Calculated properties

CuFeO12V4 (#2) (-1% axial strain in the [100] direction) was studied in CHGNet 0.3.0 (machine-learned potential), where its energy difference ΔE with respect to the unstrained lattice equals 0.140 meV/atom and its uniaxial stress (tension positive) equals -0.312 GPa. Within GGA-PBEsol, Bi4IO4P (#12) (ε_biax = +0.75% in the (001) plane) is found to have a maximum first-shell bond length around oxygen of 2.424 Å and a (001) out-of-plane strain of -0.567 %. chalcopyrite CdSiAs2 (I-42d) was studied in PET-OMAD-S+D3(BJ) (machine-learned potential), where its min. optical phonon freq. at Γ (imag. as negative) equals 38.74 cm⁻¹. Nb3S7SeW (#156) (ε_biax = +1% in the (0001) plane) was studied in GFN1-xTB (tight binding), where its mean density of states in a window of roughly ±0.4 eV centred on EF equals 0.761 states/eV per atom, its energy difference ΔE with respect to the unstrained lattice equals 1.757 meV/atom and its average in-plane stress (σxx + σyy)/2 (tensile > 0) equals 1.470 GPa. Within MACE-MPA-0 (machine-learned potential), SnVS2Se2 (P-3m1) (remark: doubtful: it includes the strain energy of another functional's geometry) is found to have a heat of formation of -0.46 eV/atom. Within GGA-PBEsol, AgCu2Sn (Amm2) (+0.75% biaxial strain in the (100) plane) is found to have a mean density of states in a window of roughly ±0.2 eV centred on EF of 0.260 states/eV per atom and an energy difference ΔE with respect to the unstrained lattice of 0.525 meV/atom. O6PbSr2Ti (#123) was studied in SevenNet-0 (machine-learned potential), where its bulk modulus K equals 130 GPa. Within GGA-PBE, Ge2NbTa (#166) is found to have a ρ0λ within the basal plane of 10.55 10⁻¹⁶ Ω m² and a ρ × λ parallel to the c axis of 13.03 10⁻¹⁶ Ω m². In6PAs5 (P3m1) was studied in GFN1-xTB (tight binding) (remark: without LO-TO splitting), where its ω_max(Γ) equals 335 cm⁻¹. Within GGA-PBEsol, LaScAl2O6 (P21/c) is found to have an electron band mass of 0.57 m₀. Tl3ClBr2 (P-6m2) was studied in GGA-PBEsol, where its volume equals 33.8 Å³/atom. Ge6Hf4Ni7 (#229) was studied in GGA-PBE, where its net magnetic moment μ equals 0.00 μ_B/atom. MoNb2V2W (#12) was studied in GGA-PBE, where its volume equals 16.3 Å³/atom. Within DFT-LDA, AlB3N4 (P-6m2) is found to have a computed VBM–CBM gap of 2.81 eV. CdCu2O4Sn (#164) (external pressure of 5 GPa) was studied in GGA-PBEsol, where its a equals 3.327 Å, its cell parameter along the c axis equals 11.45 Å, its density equals 6.386 g/cm3 and its average nearest-neighbour interatomic distance equals 1.878 Å. HfN2V (#166) (lattice parameters set to TiVN2 values) was studied in GGA-PBEsol, where its mean density of states in a window of roughly ±0.2 eV centred on EF equals 0.388 states/eV per atom and its Fermi velocity averaged over the Fermi surface equals 5.613 10⁵ m/s. Within rev-vdW-DF2, Ge4SSe3 (#6) (-1% axial strain in the [100] direction) is found to have an energy difference ΔE with respect to the unstrained lattice of 0.123 meV/atom and a uniaxial stress (tension positive) of -0.186 GPa. Within GGA-PBEsol, Si4Ta2TiV (#25) (shear strain of +4.5% between the [010] and [001] directions) is found to have a mean density of states in a window of roughly ±0.2 eV centred on EF of 0.473 states/eV per atom, an energy difference ΔE with respect to the unstrained lattice of 12.31 meV/atom and a shear stress σs of 5.928 GPa. Within PET-OMat-S (machine-learned potential), Ti3Hf3Al2C4 (P-3m1) is found to have an elastic stiffness constant C44 of 105.9 GPa. Within rev-vdW-DF2, GeSe2Sn (#36) (ε_biax = +0.8% in the (100) plane) is found to have a computed VBM–CBM gap of 0.31 eV. Br2N2Sr2Ti (#139) (-0.8% axial strain in the [001] direction) was studied in GGA-PBE, where its energy difference ΔE with respect to the unstrained lattice equals 0.033 meV/atom and its uniaxial stress (tension positive) equals -0.067 GPa. CaSn2ZnO4 (I4mm) (+1% biaxial strain in the (001) plane) was studied in PBE+D3(BJ), where its (001) out-of-plane strain equals -1.508 %. Within r²SCAN, Cu5NiSn2 (#38) ((010) in-plane biaxial strain of -3%, no out-of-plane cell relaxation) (remark: doubtful) is found to have an energy difference ΔE with respect to the unstrained lattice of 26.41 meV/atom. GaN4Sc2Y (#123) was studied in r²SCAN, where its heat of formation equals -1.57 eV/atom.